DFT results

With PBEsol, we obtain for tetragonal AuAgIn₄ (P4/mmm) a near-Fermi-level density of states (DOS, window half-width ≈ 0.4 eV) of 0.337 states/eV per atom.
Calculations on tetragonal TaNb₂C₃ (P4/nmm) with r2SCAN yield a near-Fermi-level density of states (DOS, window half-width ≈ 0.4 eV) of 0.320 states/eV per atom.
With GAM, we obtain for a neutral S vacancy (site 1 of 2) in La4PtSeS2 (P2/m) (32-atom cell) a near-Fermi-level density of states (DOS, window half-width ≈ 0.4 eV) of 1.299 states/eV per atom.
Calculations on Ir substituting for Pt (site 2 of 4) in Sc2NbPt9 (P4/mmm) (1 in 18) with HSE06 yield a near-Fermi-level density of states (DOS, window half-width ≈ 0.4 eV) of 0.333 states/eV per atom.
With r2SCAN, we obtain for tetragonal WRu₂Ga (P4/mmm) a near-Fermi-level density of states (DOS, window half-width ≈ 0.4 eV) of 0.574 states/eV per atom.
Calculations on hexagonal Mo₃Cr₂N₅ (P-6m2) with optB86b-vdW yield a near-Fermi-level density of states (DOS, window half-width ≈ 0.4 eV) of 0.676 states/eV per atom.
With TPSS, we obtain for Mn substituting for Ru (site 2 of 2) in Ru3Ni2Al5 (P2/m) (16.7% Mn) a near-Fermi-level density of states (DOS, window half-width ≈ 0.4 eV) of 0.365 states/eV per atom, a spin polarization around the Fermi energy of -22.56 %, a net spin magnetisation per cell of 2.625 μ_B and a largest local magnetic moment (spin contribution) of 2.456 μ_B.
With HISS, we obtain for a neutral yttrium vacancy defect in rhombohedral YScAsSe (R3m) (supercell of 52 atoms) a near-Fermi-level density of states (DOS, window half-width ≈ 0.4 eV) of 0.352 states/eV per atom.